| Crystal | Symmetry | System | Method | Remark | Result |
|---|---|---|---|---|---|
| Ti2CuAl3 | Cm | +1.5% biaxial strain in the (010) plane | MACE-MPA-0 (machine-learned potential) | - | ΔE vs. the undeformed cell 2.928 meV/atom; mean biaxial stress (tension positive) 1.984 GPa |
| WRh3 | P63/mmc | -2% biaxial strain in the (0001) plane | DFT (PBE) | doubtful | ΔE vs. the undeformed cell 21.23 meV/atom |
| Ga2InN3 | P3m1, no. 156 | +2% (0001) biaxial strain | PET-OMat-S (machine-learned potential) | - | ΔE vs. the undeformed cell 10.04 meV/atom; mean biaxial stress (tension positive) 5.862 GPa |
| PbZrO3 | Amm2 | +3% biaxial strain in the (100) plane | DFT (PBE) | - | ΔE vs. the undeformed cell 15.47 meV/atom; mean biaxial stress (tension positive) 4.878 GPa |
| CoFeMn2 | Pmm2, no. 25 | uniaxial strain ∥ [001]: -2% | MACE-MPA-0 (machine-learned potential) | - | ΔE vs. the undeformed cell 3.791 meV/atom; applied uniaxial stress (σ > 0 for tension) -5.751 GPa |
| PdPtS2Se2 | - | freestanding sheet, strained +0.8% along both in-plane axes | DFT (PBE) | - | ΔE vs. the undeformed cell 1.206 meV/atom; avg. in-plane σ2D (tension > 0) 1.071 N/m |
| copper(II) sulfide | P4_2/mmc, no. 131 | uniaxial strain ∥ [110]: +1.5% | MACE-MPA-0 (machine-learned potential) | - | ΔE vs. the undeformed cell 0.256 meV/atom; applied uniaxial stress (σ > 0 for tension) 0.308 GPa |
| AlFeLa2O6 | I4/m, no. 87 | -3% (110) biaxial strain | MACE-MPA-0 (machine-learned potential) | - | ΔE vs. the undeformed cell 19.75 meV/atom; mean biaxial stress (tension positive) -9.291 GPa |
| GeHf2O8Sn | Immm, no. 71 | -2.4% (001) biaxial strain, out-of-plane dimension fixed | MACE-MPA-0 (machine-learned potential) | - | ΔE vs. the undeformed cell 24.76 meV/atom; mean biaxial stress (tension positive) -14.74 GPa |
| Se8TaTiZr2 | C2/m, no. 12 | +1.5% (100) biaxial strain, out-of-plane dimension fixed | PBE+D3(BJ) | - | ΔE vs. the undeformed cell 3.837 meV/atom; mean biaxial stress (tension positive) 1.876 GPa |
| tungsten trioxide | Pm-3m, no. 221 | uniaxial strain ∥ [001]: +0.8% | WC | - | ΔE vs. the undeformed cell 1.810 meV/atom; applied uniaxial stress (σ > 0 for tension) 5.106 GPa |
| Al2As3Ga | Imm2, no. 44 | uniaxial strain ∥ [100]: -3.6% | GFN1-xTB (tight binding) | - | ΔE vs. the undeformed cell 7.894 meV/atom; applied uniaxial stress (σ > 0 for tension) -3.246 GPa |